First-principles data

crystal & space group & case & method & remark & result \\
\hline
silicon-rich hydrogenated amorphous silicon nitride (SiN:H) with 13% H (modelled as Si52N56H16) & - & reaction Si-N + H2O → Si-OH + H-N of one molecule with one Si-N bond, at one 1.78 Å bond picked for a low transition state, with the attacked Si bonded to 3 N and 1 Si, and the leaving N to 3 Si at angles of 103° and 113° to the bond & rev-vdW-DF2 on r2SCAN+rVV10 geometries & not checked against measurements; the glass is a bond-switching model & energy of the molecule beside the bond before it reacts (relative to the free gas and the empty glass) -0.54 eV \\
amorphous InGaZnO4 & - & O atom (neighbours Ga at 1.81 Å (which has 4 O), Zn at 1.86 Å (3 O), Zn at 2.03 Å (4 O); 3.14 Å from the defect) at an O vacancy (charge 0; the missing O was bonded to 1 In, 1 Ga and 1 Zn; nearest metals In at 1.6 Å, Ga at 1.7 Å, Zn at 2.2 Å, Zn at 3.0 Å and Ga at 3.6 Å) & r2SCAN ΔSCF & not checked against measurements; a learned potential made the glass & core-level O 1s binding-energy shift (relative to its element's mean in the defect-free film) -0.23 eV \\
a-SiCN:H (39 at.% H, Si36N22C28H54) & - & reaction Si-H + H2O → Si-OH + H2 of one molecule with one Si-H bond, attack at Si bearing 1 H and 3 C, leaving H attached to 1 Si, one 1.49 Å bond chosen as representative & r2SCAN+rVV10 & this method missed its lab check on reaction energies; the glass is a bond-switching model & free energy of reaction (each gas at 1 bar, with the by-product removed to the gas, 25 °C) -1.06 eV; free energy of reaction (each gas at 1 bar, with the by-product removed to the gas, 400 °C) -0.96 eV; free energy of reaction (each gas at 1 bar, with the by-product removed to the gas, 900 °C) -0.87 eV \\
vacuum-separated ZrO2 (001) slab containing 6 cation planes and constructed from the tetragonal structure (space group P42/nmc) & - & reference cell for hkl: 3.6 × 3.6 × 5.2 Å, adsorbate loading per face: 1 NH3 per 26 Å² & r2SCAN+rVV10 & not checked against measurements; the film left that phase as it relaxed, and what it became depends on the search; sensitive to the arrangement of H & mean bond length of OH bound to 2 cations (at the face with the lower vacuum level) 2.17 Å; mean Bader charge of OH bound to 2 cations (at the face with the lower vacuum level) -0.69 e \\
the gas-phase dissociative electron attachment e⁻ + Mo(OH) → Mo⁻ + OH & - & - & PBE0-D3(BJ)//ωB97X-D3(BJ) & not checked against measurements & thermochemical threshold energy at 0 K 3.12 eV \\
process MoF2Cl(g) + e⁻ → MoF2(g) + Cl⁺(g) + 2e⁻ & - & - & r2SCAN-D4//ωB97X-D3(BJ) & not checked against measurements & thermochemical threshold energy at 0 K 17.24 eV \\
Si2Ta & P6222 & Si excess of 0.2 at.% & r2SCAN + transition-state theory with r2SCAN vibrations & this method missed its lab check on diffusion in compounds; a lower path may exist & Arrhenius activation energy at 300 °C of the net-transport (not tracer) diffusivity of whole formula units (in the basal plane) 4.99 eV; log10 of the net-transport (not tracer) diffusivity of whole formula units in cm²/s at 100 °C (in the basal plane) -70.9; log10 of the net-transport (not tracer) diffusivity of whole formula units in cm²/s at 300 °C (in the basal plane) -47.5; log10 of the net-transport (not tracer) diffusivity of whole formula units in cm²/s at 400 °C (in the basal plane) -40.9; prefactor of the net-transport (not tracer) diffusivity of whole formula units (in the basal plane) 0.0003 cm²/s; activation volume of the net-transport (not tracer) diffusivity of whole formula units (in the basal plane) -0.11 atomic volumes \\
gas-phase reaction PEt3 → PEt2 + Et & - & - & a collision-limit estimate on CCSD(T)//PBE0-D3(BJ) & not checked against measurements & log10 of an upper bound on the high-pressure rate constant in s⁻¹ (200 °C) -12.4; log10 of an upper bound on the high-pressure rate constant in s⁻¹ (300 °C) -6.7; log10 of an upper bound on the high-pressure rate constant in s⁻¹ (400 °C) -2.7 \\
amorphous In-Ga mixed oxide with a molar In-to-Ga ratio of 1:2 & - & In atom (with a share of the trapped electrons; neighbours O at 2.21, 2.32 and 2.37 Å; H at 2.26 Å; nearest metal Ga at 3.14 Å; 2.02 Å from the defect) at an O vacancy holding one H (charge -1; as H on metal; the missing O was bonded to 1 In and 3 Ga; nearest metals In at 2.0 Å, Ga at 2.1 Å, Ga at 2.2 Å, Ga at 2.4 Å and Ga at 3.2 Å) & HSE06 ΔSCF on r2SCAN geometries & not checked against measurements; a learned potential made the glass; metals trap two of the electrons, and in HSE06 such forms are almost never as stable as charge +1; without the cell's charged background, about 0.2 eV higher per unit of positive charge & core-level In 3d binding-energy shift (relative to its element's mean in the defect-free film) -0.52 eV \\
isolated system of one neutral sodium atom and one neutral iron atom & - & putative electronic ground state & scalar-relativistic r2SCAN & - & highest occupied orbital energy (0.15 Å apart) -6.93 eV; highest occupied orbital energy (0.2 Å apart) -6.85 eV; highest occupied orbital energy (0.25 Å apart) -7.00 eV; highest occupied orbital energy (0.3 Å apart) -6.35 eV; highest occupied orbital energy (0.35 Å apart) -5.03 eV; highest occupied orbital energy (0.4 Å apart) -5.41 eV \\
gas-phase reaction [Zr(NH2)4]2 → 2 Zr(NH2)4 & - & - & a collision-limit estimate on ωB97M-V//PBE0-D3(BJ) & not checked against measurements & log10 of an upper bound on the high-pressure rate constant in s⁻¹ (200 °C) 3.2; log10 of an upper bound on the high-pressure rate constant in s⁻¹ (300 °C) 6.3; log10 of an upper bound on the high-pressure rate constant in s⁻¹ (400 °C) 8.5 \\
gas-phase reaction TaF4(OiPr) → TaF3(OiPr) + F & - & - & ωB97M(2)//PBE0-D3(BJ) & - & bond dissociation enthalpy at 298 K 583.3 kJ/mol \\
GaN & P63mc & wurtzite structure, in biaxial tension in (0001), equal strains in the plane, free along its normal & r2SCAN & not checked against measurements & ideal biaxial strength (first peak of the true stress) 32.8 GPa; engineering biaxial strain at the peak stress 14 %; ratio of the ideal strength to the biaxial modulus 0.073 \\
α-cristobalite SiO2 (101) with silanol number αOH = 4.9 nm⁻² (single silanols) & - & surface O atom (bonded to Si, and to Mo of the adsorbate; 0.3 Å below the adsorbate-free surface's top heavy atom) beside the adsorbed product of the step O-H* + MoOCl4 → O-MoCl4(OH)*, at a coverage of 0.61/nm² & r2SCAN ΔSCF on r2SCAN+rVV10 geometries & its lab check passed, but had no case like this; the product may have lower forms & core-level O 1s binding energy (from the vacuum level of the adsorbate-free surface, calibrated to one measured line) 537.28 eV; core-level O 1s binding-energy shift (relative to the substrate's own line) -0.69 eV; initial-state part of the O 1s shift (relative to the substrate's own line) 0.75 eV; final-state (screening) part of the O 1s shift (relative to the substrate's own line) -1.44 eV \\
MoSi2 & I4/mmm & N atoms randomly occupying interstitial sites, defect-to-lattice-site ratio 5.8:100, frozen ions, orientationally averaged & PBEsol + Kubo-Greenwood & not checked against measurements; the extrapolation to zero broadening is over 20% unsure; the cells have too few levels near the Fermi level for a sure extrapolation; the true value may be far higher, owing to localization; the host has few or slow carriers, so it may be off severalfold & residual resistivity 433 μΩ cm; residual resistivity per defect concentration 74 μΩ cm per % of sites \\
rearranged form of amorphous Si3N4 with F and NH, after replacing 3.4 N per nm² by 3 F each & - & removal of one surface atom as SiF4(g), 1.16 nm² cell & RPBE//r2SCAN+rVV10 & not checked against measurements; a rebuilt layer, which a real surface needn't reach; an upper bound; one patch of a glass that a learned potential made & removal energy (at the easiest site found, with any ligands taken from the surface) 2.59 eV \\